Computed values

Q: What does r2SCAN+D4 give for Ho3AlC3 (space group P3m1)?
A: The density is 7.30 g/cm3, the energy relative to competing phases is 391 meV per atom and the electronic density of states at the Fermi level N(EF) is 0.63 per eV per atom.

Task: estimate the DFT (r2SCAN) result for Sn2Ta2O7 (space group Fd-3m).
Answer: density 7.87 g/cm3, energy relative to competing phases 137 meV per atom and cohesive energy 6.21 eV/atom
As measured, it has a density of 8.33 g/cm³ (sukulaite, synthetic).

Task: estimate the r2SCAN+rVV10 result for inverse perovskite Ca3SnO (remark: with most of the surface rearranged).
Answer: Wulff shape elongation 1, equilibrium crystal shape (ECS) flatness 1, relative area of the most exposed facet family in the Wulff construction 52 %, weighted surface energy γ̄ (Wulff shape) 1.11 J/m², formation energy at a particle size of 5 nm -1.657 eV/atom and degree of sphericity of the equilibrium crystal habit 0.966

Task: estimate the r2SCAN+rVV10 result for Sb3TeSe6 (space group P2_1/m).
Answer: magnetic moment per atom 0.00 μB/atom

Task: estimate the MS2 result for Pt7Ag3 (space group Amm2).
Answer: volume 15.3 Å3/atom

Q: What does r2SCAN with independent particles and HSE06's gap, at 589 nm give for SrPbLa8Si6O26 (space group P3) (gap: HSE06, wavelength: 589, thickness: 500)?
A: The real part of the refractive index at 589 nm (provided the direct gap exceeds the photon energy) is 1.88 and the Δn at 589 nm (for hν < direct Eg) is 0.011.

Q: What does hybrid DFT (HSE06) give for K2TaNiSe4 (space group C2/c) (carriers: holes) (remark: without spin-orbit coupling)?
A: The HSE06 hole effective mass along the lightest direction is 1.29 mₑ, the HSE06-calculated hole mass mh along the highest-mass direction is 33.54 mₑ, the assured hole density-of-states effective mass (HSE06) is 5.12 mₑ, the valence band complexity factor Nv*K* from HSE06 is 1.7, the assured valence-band Fermi surface complexity factor Nv*K* from HSE06 is 1.7 and the minimum vertical separation between the two highest valence bands near the VBM (HSE06) is 0.01 eV.

Task: estimate the r2SCAN+rVV10 result for Ga(SH)S (space group Pna2_1).
Answer: formation energy from the elements -0.56 eV/atom

Q: What does DFT (r2SCAN) give for Sc3CoGe2 (space group Pnma)?
A: The density is 5.12 g/cm3, the energy relative to competing phases is 44 meV per atom, the cohesive energy is 4.84 eV/atom and the electronic density of states at the Fermi level N(EF) is 0.43 per eV per atom.

Task: estimate the QSGW with the vertex result for Cd4BeTe5 (space group I-4).
Answer: QP energy gap at the vertex-corrected QSGW level 2.37 eV and minimum vertical gap Eg,dir at the vertex-corrected QSGW level 2.37 eV

Task: estimate the DFT (r2SCAN) result for the TbNi2Ge2(116) surface (space group I4/mmm) (spin-unpolarized).
Answer: vacuum work function 4.05 eV

Task: estimate the DFT (r2SCAN) result for CaFe2B6 (space group Immm).
Answer: G-modulus 163 GPa and elastic modulus 386 GPa

Q: What does HSEsol give for Cu2GaBSe4 (space group I-4)?
A: The volume is 18.9 Å3/atom.

Q: What does r2SCAN+rVV10 give for the LaGaTe2(010) surface (space group Cmcm)?
A: The γ_surf is 0.49 J/m².

Q: What does DFT (r2SCAN) give for KWBr6 (space group Cm) (remark: the magnetic order is undecided)?
A: The largest local moment is 0.65 Bohr magnetons, the saturation magnetization is 0.00 T and the E(lowest non-FM order) − E(FM) is -1 meV per magnetic atom.

Q: What does DFT (r2SCAN) give for the BaAg4Ga2(100) surface (space group I4/mmm) (remark: perhaps lowered by a distortion)?
A: The γ_surf is 0.57 J/m².

Q: What does DFT (r2SCAN) give for the Ba3Ir2O9(11-20) surface (space group R-3c)?
A: The γ_surf is 0.64 J/m².

Q: What does DFT (r2SCAN) give for NiRh2S4 (space group Fd-3m)?
A: The volume is 16.2 Å3/atom.

Q: What does r2SCAN+rVV10 give for Sc3Sb2Te (space group Immm)?
A: The Wulff shape elongation is 1.01, the equilibrium crystal shape (ECS) flatness is 1, the weighted surface energy γ̄ (Wulff shape) is 0.691 J/m², the formation energy at a particle size of 5 nm is -1.066 eV/atom and the degree of sphericity of the equilibrium crystal habit is 0.82.

Q: What does hybrid DFT (HSE06) give for Ag2CdSiTeSe3 (space group P1)?
A: The magnetic moment per atom is 0.00 μB/atom.

Q: What does band alignment in G0W0 (on r2SCAN's bands) give for the rhombohedral BaTiO3(10-10) surface (space group R3m)?
A: The E_vac − E_VBM at the G0W0 level is 6.97 eV and the G0W0 electron affinity of the most stable surface is 2.89 eV.
Experiment gives BaTiO3 (P4mm) an electron affinity of 3.82 eV.

Q: What does r2SCAN+rVV10 give for the rocksalt ScN(511) surface?
A: The γ_surf is 2.35 J/m².

Q: What does r2SCANh give for Zn8SbO5(BO3)2(OH)3 (space group P1) (spin-unpolarized)?
A: The theoretical direct gap Eg^dir is 4.31 eV and the density is 4.34 g/cm3.

Q: What does DFT (r2SCAN) give for the ordered Hf0.5Zr2.5Si2(201) surface (space group P4/m)?
A: The γ_surf is 2.00 J/m².

Q: What does the study of doping limits (r2SCAN+rVV10, against HSE06's band edges) give for Sm2O3 (space group Immm)?
A: The p-type Fermi-level pinning energy above the valence-band maximum is 0.60 eV and the upper limit of the Fermi level under n-type doping, measured down from the CBM is -0.58 eV.

Task: estimate the DFT (r2SCAN) result for Ti5Os (space group Cmmm).
Answer: magnetic moment per atom 0.00 μB/atom

Task: estimate the DFT (r2SCAN) result for NdAg2Zn3 (space group P6/mmm).
Answer: volume 18.6 Å3/atom

Q: What does r2SCAN+U give for the MnPO4(010) surface (space group Pnma)?
A: The E_ads(H2O) on a metal or metalloid ion is -1.05 eV, the E_ads(CO) on a metal or metalloid ion is -0.38 eV and the adsorption energy difference (CO minus H2O) at a metal or metalloid cation site is 0.67 eV.

Task: estimate the a learned potential, on slabs that it relaxed and DFT didn't result for β'-Mo9O26.
Answer: weighted surface energy ⟨γ⟩ from the Wulff construction (slabs optimised with an ML potential, not with DFT) 0.59 J/m², area fraction of the dominant facet family in the Wulff shape (MLIP-relaxed slabs, no DFT relaxation) 46 %, flatness of the Wulff construction from slabs optimized with a machine-learned interatomic potential and not with DFT 2.06, elongation of the Wulff polyhedron based on surface slabs relaxed by a machine-learned force field instead of DFT 1.1 and ECS sphericity from MLFF-relaxed slabs without DFT relaxation 0.81

Task: estimate the r2SCAN+rVV10 result for CaY2Pd2 (space group R-3) (spin-unpolarized).
Answer: formation energy from the elements -0.67 eV/atom

Task: estimate the HSE06 with spin-orbit coupling where it matters, at 300 K result for ZnIn2GeN4 (space group I-42m).
Answer: n-type DOS effective mass md* at the HSE06 level 0.14 mₑ

Q: What does DFT (r2SCAN) give for Li16Tl15Zn16CrS32 (space group P1)?
A: The density is 5.27 g/cm3, the energy relative to competing phases is 64 meV per atom and the cohesive energy is 3.15 eV/atom.